Calculated properties

CeCuOS (No. 129), (100) facet, d<sub>slab</sub> = 5.8 Å
functional: MACE-MPA-0 (machine-learned potential)
surface energy: 0.82 J/m²

NbNiTe5 (P21/m), Co substituting for Ni, 1 in 4
functional: r²SCAN+rVV10
density of states within about 0.4 eV of the Fermi level: 0.356 states/eV per atom

CsSrSbBr<sub>6</sub> (No. 149), neutral Br-site vacancy (V<sub>Br</sub>), supercell of 27 atoms
functional: RS-DDH
theoretical widest gap near the Fermi level: 3.089 eV
theoretical gap between filled and empty levels: 3.089 eV
net spin moment of the cell: 1 μB
largest spin moment on one atom: 0.574 μB

Na<sub>2</sub>AcYS<sub>4</sub> (No. 10)
functional: HSE06
theoretical widest gap near the Fermi level: 3.415 eV
theoretical gap between filled and empty levels: 3.415 eV

ordered RbCuS<sub>0.5</sub>Te<sub>0.5</sub> (No. 38), neutral Cu on the Te site (Cu<sub>Te</sub>), supercell of 36 atoms
functional: r2SCAN
mean outward shift of the defect site's first shell of neighbours: 0.099 Å
largest shift of a host atom: 0.215 Å

BaAuAl<sub>6</sub> (No. 123), neutral Al-site vacancy (V<sub>Al</sub>) (9-fold site), 32-atom simulation cell, with respect to the elemental phases
functional: HSE06
remark: doubtful: it includes the strain energy of another functional's geometry
formation energy: 1.62 eV

Y<sub>3</sub>NiZn<sub>2</sub>Al<sub>3</sub> (No. 189), neutral He in an interstitial position (He<sub>i</sub>), 27-atom simulation cell, with respect to the elemental phases
functional: r2SCAN
formation energy: 2.14 eV

KNa<sub>2</sub>Au<sub>3</sub>P<sub>2</sub> (No. 166)
functional: OFR2
hole mass (harmonic mean over directions): 0.170 m_e